Calculated properties

Q: What does r²SCAN+rVV10 give for TlCl3 (thallium chloride) (#12)?
A: The formation energy per atom is -0.94 eV/atom.
In experiments on it, the formation enthalpy is -315.1 kJ/mol, or -0.8164 eV/atom (monoclinic, 298 K).

Q: What does r²SCAN+rVV10 give for SbPS (#1)?
A: The formation energy per atom is -0.06 eV/atom.